| Compound | Case | Theory | Remark | Increase in resistance-area product over the clean boundary [fΩ m²] | Area-specific resistance [fΩ m²] | Mean electron reflection probability [%] | Landauer conductance divided by cross-sectional area [×10¹⁵ S/m²] |
|---|---|---|---|---|---|---|---|
| O at the Σ7(321)[1̄11] symmetric tilt GB in fcc Ir | replacing Ir, 1.21 solute atoms per nm² | r2SCAN + Landauer transport | this method missed its lab check on pure metals' clean boundaries; may not be converged | 0.036 | 0.791 | 61.3 | 0.7751 |
| O solute at the Σ9 (114)[11̄0] STGB in bcc W | at interstitial sites, 1.17 atoms nm⁻² of solute | PBEsol + spin-orbit coupling + Landauer transport | the same calculation in r2SCAN missed its lab check on pure metals' clean boundaries; may not be converged | -0.010 | 1.59 | 56.2 | 0.3532 |